At the RPBE level, the (010) face of monoclinic cobalt monogermanide (C2/m, no. 12) (NM calculation) shows a work function Φ of 4.7 eV.
According to HSE06 hybrid DFT, Al1 Nb1 O3 (Cm, no. 8) has a calculated band gap of 2.3 eV.
At the r2SCAN meta-GGA level, Mo1 Ni4 Pd4 W3 (Pmmm, no. 47) shows a volume per atom of 14 Å³/atom.
At the r²SCAN+rVV10 level, F3 K2 O3 Tc1 (P3m1, no. 156) shows a volume per atom of 14 Å³/atom.
At the r²SCAN+rVV10 level, the (211) face of Fe2 Ga1 Sb1 W2 (I-42d, no. 122) (NM calculation) (remark: may be polar) shows a specific surface energy of 2.9 J/m^2.
At the r²SCAN+rVV10 level, Ge4 Ir4 K1 Na1 Zn2 (Pmma, no. 51) shows a volume per atom of 19 Å³/atom.
At the r²SCAN+rVV10 level, Ce2 Gd1 Rb5 S8 (C2/m, no. 12) (remark: the magnetic order is undecided) shows a largest atom-resolved magnetic moment of 6.97 μ_B and a magnetization of 0.06 T.
According to G0W0 with spin-orbit coupling, Bi1 Li4 O6 Tl1 (P2/c, no. 13) has a calculated band gap of 1.6 eV.
According to r2SCAN meta-GGA, Hg1 Mg24 O32 Zn7 (Pm-3m, no. 221) has a ρ_calc of 4.73 g/cm3, a decomposition energy ΔE_d (compound minus competing phases) of 49 meV atom⁻¹ and an E_coh per atom of 4.78 eV/atom.
According to r2SCAN meta-GGA, Al1 Li1 Se4 Zn2 (I-42m, no. 121) has a volume per atom of 23 Å³/atom.
At the r²SCAN+rVV10 level, Ge30 La1 Mo1 Te32 (R3m, no. 160) shows a shear modulus μ of 22 GPa and an E of 55 GPa.
At the PBE0 level, LiTl11Pa4F32 (Cm) shows a calculated band gap of 5.4 eV.
According to HSE06 hybrid DFT, Ba3 O4 (I4/mmm, no. 139) has a calculated band gap of 2.7 eV.
At the r2SCAN meta-GGA level, Pd17 Sr7 (P-43m, no. 215) shows a net magnetization of 0.0 μB/atom.
According to DFT (PBEsol), Ti3WC4 (P63/mmc) has a volume per atom of 10 Å³/atom.
According to r²SCAN+rVV10, the (11-20) face of As3 Bi1 Ca4 Sr12 Te10 (R3m, no. 160) has a specific surface energy of 0.8 J/m^2.